Simulation summary

When MoO2Cl2/ZrN(100), clean surface (non-dissociative adsorption, θ = 0.73 nm⁻²) is calculated with rev-vdW-DF2, the closest bonding distance of adsorbate O to surface Zr is 2.06 Å.